First-principles data

Task: estimate the HSE06 (relaxed in HSE06) result for an O vacancy holding one H in amorphous In-Ga-Sn-Zn oxide (In:Ga:Sn:Zn = 2:1:1:2) (remark: a learned potential made the glass; not checked against measurements).
Answer: spread (1σ) over sites in the smallest single-hop diffusion barrier of H among the cations, charge state +1 0.60 eV

Q: What does DFT-r2SCAN give for Cl at an interstitial site in amorphous In-Zn oxide (In:Zn = 1:5 at. ratio) (remark: a learned potential made the glass; not checked against measurements; a lower hop is often missed; one hop doesn't show how mobile it is)?
A: The site-to-site standard deviation of the lowest single-hop migration barrier of Cl in charge state -1 is 0.33 eV.

Q: What does HSE06 (relaxed in HSE06) give for V_OH defect (one H inside an O vacancy) in a-In-Ga-Zn-O with In:Ga:Zn = 1:1:4 (remark: a learned potential made the glass; not checked against measurements)?
A: The std. dev. over sites of the lowest single-hop barrier, H from metal to hydroxyl, charge +1 is 0.22 eV.